Simulation summary

compound & symmetry & case & method & remark & result \\
\hline
the gas-phase reaction AsI3 + NH3 → AsI2(NH2) + HI & - & - & CCSD(T)//PBE0-D3(BJ) & not checked against measurements; the saddle lies below the separated products; the barrier from the reactants' complex may be much higher & apparent enthalpy barrier of the single step at 298 K, relative to infinitely separated reactants 56.0 kJ mol⁻¹ \\
gaseous CoHCl2⁻ & - & quartet, anion of: dichlorohydridocobalt & ωB97X-D3(BJ) & - & vibrational wavenumber in the harmonic approximation (mode 1 out of 6, lowest first) 95 cm-1; vibrational wavenumber in the harmonic approximation (mode 2 out of 6, lowest first) 299 cm-1; vibrational wavenumber in the harmonic approximation (mode 3 out of 6, lowest first) 320 cm-1; vibrational wavenumber in the harmonic approximation (mode 4 out of 6, lowest first) 341 cm-1; vibrational wavenumber in the harmonic approximation (mode 5 out of 6, lowest first) 460 cm-1; vibrational wavenumber in the harmonic approximation (mode 6 out of 6, lowest first) 1614 cm-1 \\
Rh vacancy on CsCl-structured RhAl(210) with Al termination & - & bulk-truncated surface, most stable termination & RPBE + transition-state theory with r2SCAN vibrations & the same calculation in r2SCAN missed its lab check on pure metals' adatoms & log10 of the [001]-direction defect diffusion coefficient in cm²/s at 300 °C -16.2; log10 of the surface mass-transport diffusivity δD (cm³/s) at 100 °C along [001], stoichiometric crystal -43.9; log10 of the surface mass-transport diffusivity δD (cm³/s) at 300 °C along [001], stoichiometric crystal -31.7; log10 of the surface mass-transport diffusivity δD (cm³/s) at 400 °C along [001], stoichiometric crystal -28.3 \\
the reaction SiH3SiH2SiH2* → SiH2SiH2* + SiH3* on Si-terminated C49-TiSi2(021) (axes a < c < b) & - & - & RPBE//rev-vdW-DF2 & not checked against measurements & reaction energy with each species adsorbed separately -1.23 eV \\
PO* → O* + P* on Rh(111) & - & - & harmonic transition-state theory on r2SCAN+rVV10//rev-vdW-DF2 & the same calculation in rev-vdW-DF2 missed its lab check on barriers; the slab's lower magnetic state isn't used & base-10 logarithm of the forward reaction rate constant in s⁻¹ at 200 °C -2.9; base-10 logarithm of the forward reaction rate constant in s⁻¹ at 300 °C -0.2; base-10 logarithm of the forward reaction rate constant in s⁻¹ at 400 °C 1.7; log10 k$_b$ (s⁻¹ per site, unit coverages) at 300 °C 1.8 \\
Si in place of one Cu atom 1.0 Å below the Al-terminated θ-CuAl2(001) surface & - & - & rev-vdW-DF2 & this method missed its lab check on pure metals; reference state: run without spin, though it may be magnetic & E$_{segr}$ from a like site at 3.5 Å depth to this site (negative if exothermic) -0.28 eV \\
amorphous mixed oxide of indium, gallium and zinc in the atomic proportions 5:1:6 & - & In atom (with a share of the trapped electrons; neighbours O at 2.11, 2.14, 2.22 and 2.28 Å; nearest metal In at 3.09 Å; 3.44 Å from the defect) at interstitial H (charge -1; as a hydroxyl; nearest metals In at 2.5 Å, In at 2.6 Å, Zn at 2.6 Å, Zn at 2.7 Å and In at 2.9 Å) & HSE06 ΔSCF on r2SCAN geometries & not checked against measurements; a learned potential made the glass; it may ionize in a larger cell; metals trap two of the electrons, and in HSE06 such forms are almost never as stable as charge +1; includes a lasting rearrangement of the glass; without the cell's charged background, about 0.2 eV higher per unit of positive charge & core-electron binding energy shift ΔCEBE of In 3d from the In mean in the defect-free film -0.22 eV \\
amorphous InGaZnO$_4$ cooled from the melt at 270 K/ps & - & O atom (of a hydroxyl; neighbours Zn at 2.04 Å (which has 6 O), Zn at 2.06 Å (4 O), In at 2.24 Å (6 O); H at 0.975 Å; 0.98 Å from the defect) at interstitial H (charge +1; as a hydroxyl; nearest metals Zn at 2.4 Å, Zn at 2.5 Å, Ga at 2.6 Å, In at 2.8 Å and Zn at 2.8 Å) & r2SCAN meta-GGA & such values missed their lab check; a learned potential made the glass; includes a lasting rearrangement of the glass & ¹⁷O NMR quadrupolar coupling parameter C_Q -5.65 MHz; asymmetry η$_Q$ of the quadrupole coupling tensor 0.39 \\
acid dissociation [MoF(H$_2$O)$_5$]²⁺ ⇌ [MoF(OH)(H$_2$O)$_4$]⁺ + H⁺ in water & - & - & ωB97M-V/C-PCM//B3LYP-D4 with no outer waters and a literature proton hydration energy & the same calculation in ωB97M-V/SMD missed its lab check & −log K$_a$ at 25 °C -3.4 \\
bare m-HfO$_2$($\bar{1}$11) surface & - & ordered monolayer of the sulfonic acid C18H38O3S (R-SO3H → RSO3* + H*, R = octadecyl, H* on a surface anion), coverage 2.29 molecules nm⁻², 1 per surface cell & rev-vdW-DF2 & this kind of calculation missed its lab check & coating thickness t (highest atom of the surface before coating to highest atom of the monolayer, H ignored) 11.0 angstrom \\
HF-modified hydroxylated α-cristobalite SiO$_2$(101), starting from 4.9 single silanols per nm² and adsorbing 1.2 HF per nm² & - & 1.63 nm² surface cell & r2SCAN+rVV10 & - & mean Bader charge before modification of surface Si bonded to 1 F of the added atoms 3.35 e; q_Si from Bader analysis, averaged over surface Si with 1 bonded added F, after modification 3.37 e; pre-modification average Si–O back-bond distance (bonds that remain unbroken) at surface Si sites that bind 1 added F 1.617 angstrom; d$_{bb}$(Si–O), mean over intact back bonds, after modification, surface Si bonded to 1 added F 1.605 angstrom \\
the aqueous equilibrium [Sn(H2O)5]²⁺ + C2H6O7P2²⁻ ⇌ [Sn(C2H6O7P2)(H2O)2] + 3 H2O & - & ligand, in any protonation state: 1-hydroxyethane-1,1-diphosphonate & PBE0-D3(BJ)/SMD//B3LYP-D4 with 12 explicit outer waters & the same calculation in ωB97M-V/SMD missed its lab check; the method's mean absolute error on like measurements is 2.2 log units & log10 of the complex formation constant at 25 °C 6.1 \\
CaAuIn & Pnma & r²SCAN geometry, b < a < c setting & DFT (PBEsol) & - & ⟨v$_F$⟩ 6.02 ×10⁵ m/s \\
gaseous Ni(O2CH)2 & - & name: bis(formato)nickel & ωB97X-D3(BJ) & a ground state's spin is unsure & charge on the Ni atom from Hirshfeld population analysis (HPA) 0.55 e; Hirshfeld charge on each formato ligand -0.27 e; Hirshfeld spin on Ni 1.73; Hirshfeld spin population on each formato ligand 0.14 \\
OH-covered bixbyite In$_2$O$_3$(111), bridging OH site density 3.4 per nm² & - & reaction O-H* + HfCl4 → O-HfCl3* + HCl (first ligand exchange), 1.78 nm² surface cell & ωB97M-V//r2SCAN+rVV10 & r2SCAN+rVV10 missed its lab check on barriers; other bonds change too; the saddle may be that of another motion & E$_b$,rev referenced to the adsorbed products 0.07 eV; overall kinetic barrier for reaction and desorption (largest cumulative climb between any state and a later one) 1.80 eV \\
AlF adsorbed on the Ru (0001) facet & - & - & rev-vdW-DF2 & this method missed its lab check on binding energies & ΔG$_{ads}$ (harmonic approximation, 200 °C, 10 Pa) -1.76 eV; ΔG$_{ads}$ (harmonic approximation, 300 °C, 10 Pa) -1.53 eV; ΔG$_{ads}$ (harmonic approximation, 400 °C, 10 Pa) -1.31 eV \\